{"compound": "solid Sn(C7H5O2)2(Me)2 (C7H5O2 has SMILES O=c1cccccc1[O-])", "system": "molecular crystal, space group P21/c, 4 formula units per primitive cell", "method": "r²SCAN-D4//rev-vdW-DF2", "remark": "the same calculation in rev-vdW-DF2 missed its lab check on differences between like compounds", "static sublimation energy (no vibrations) [kJ/mol]": 133.3, "sublimation enthalpy at 298 K [kJ/mol]": 127.6, "D4 dispersion part of the static sublimation energy [kJ/mol]": 79.7}
{"compound": "solid Y(C12H19N2)3 (C12H19N2 has SMILES CC(C)N=C(C#CC1CC1)[N-]C(C)C)", "system": "molecular crystal, P1̄, Z = 2 per primitive cell, hypothetical packing taken from the Ho analogue, ordered model of a disordered structure", "method": "r²SCAN+rVV10//rev-vdW-DF2", "remark": "the same calculation in rev-vdW-DF2 missed its lab check on differences between like compounds", "static sublimation energy (no vibrations) [kJ/mol]": 208.3, "sublimation enthalpy at 298 K (estimated as the static energy minus 2RT) [kJ/mol]": 203.3}
{"compound": "solid Cu3(C11H24N3)2(NMe2) (C11H24N3 has SMILES CN(C)C(=NC(C)(C)C)[N-]C(C)(C)C)", "system": "molecular crystal, space group P21/c, Z = 4 in the primitive cell", "method": "r²SCAN-D4//rev-vdW-DF2", "remark": "the same calculation in rev-vdW-DF2 missed its lab check on differences between like compounds", "static sublimation energy (no vibrations) [kJ/mol]": 133.0, "sublimation enthalpy at 298 K (estimated as the static energy minus 2RT) [kJ/mol]": 128.1, "D4 dispersion part of the static sublimation energy [kJ/mol]": 103.0}
{"compound": "solid Fe(C12H20P)2 (C12H20P has SMILES CCc1[p-]c(CC)c(CC)c1CC)", "system": "molecular crystal, space group C2/c, Z = 4 in the primitive cell", "method": "rev-vdW-DF2", "remark": "this method missed its lab check on differences between like compounds; this functional's sublimation energies depend on the pseudopotentials", "static sublimation energy (no vibrations) [kJ/mol]": 153.7, "sublimation enthalpy at 298 K (estimated as the static energy minus 2RT) [kJ/mol]": 148.7, "energy to separate the crystal into unrelaxed molecules [kJ/mol]": 157.3, "energy change of a free molecule on relaxing from its shape in the crystal [kJ/mol]": -3.6}
{"compound": "solid Ta(C8H16N2)(C5Me5)(NHtBu) (C8H16N2 has SMILES C=C([N-]C(C)C)[N-]C(C)C)", "system": "molecular crystal, space group P21/c, 4 formula units per primitive cell", "method": "PBE0-D4//rev-vdW-DF2", "remark": "the same calculation in rev-vdW-DF2 missed its lab check on differences between like compounds", "static sublimation energy (no vibrations) [kJ/mol]": 107.8, "sublimation enthalpy at 298 K (estimated as the static energy minus 2RT) [kJ/mol]": 102.9, "D4 dispersion part of the static sublimation energy [kJ/mol]": 125.5}
{"compound": "solid Mn(C9H9S)(CO)3", "system": "molecular crystal, space group P21/m, 2 formula units per primitive cell", "method": "r²SCAN-D4//rev-vdW-DF2", "remark": "the same calculation in rev-vdW-DF2 missed its lab check on differences between like compounds", "static sublimation energy (no vibrations) [kJ/mol]": 103.4, "sublimation enthalpy at 298 K [kJ/mol]": 98.2, "D4 dispersion part of the static sublimation energy [kJ/mol]": 60.6}
{"compound": "solid Au(PCl3)Cl", "system": "molecular crystal, space group P21/c, 4 formula units per primitive cell", "method": "rev-vdW-DF2", "remark": "this method missed its lab check on differences between like compounds; this functional's sublimation energies depend on the pseudopotentials", "static sublimation energy (no vibrations) [kJ/mol]": 98.1, "sublimation enthalpy at 298 K [kJ/mol]": 93.2, "energy to separate the crystal into unrelaxed molecules [kJ/mol]": 101.8, "energy change of a free molecule on relaxing from its shape in the crystal [kJ/mol]": -3.7}
{"compound": "solid Y(C11H21Si2)3 (C11H21Si2 has SMILES C[Si](C)(C)c1cc[c-]([Si](C)(C)C)c1)", "system": "molecular crystal, space group P21/c, Z = 4 in the primitive cell", "method": "r²SCAN+rVV10//rev-vdW-DF2", "remark": "the same calculation in rev-vdW-DF2 missed its lab check on differences between like compounds", "static sublimation energy (no vibrations) [kJ/mol]": 178.0, "sublimation enthalpy at 298 K (estimated as the static energy minus 2RT) [kJ/mol]": 173.1}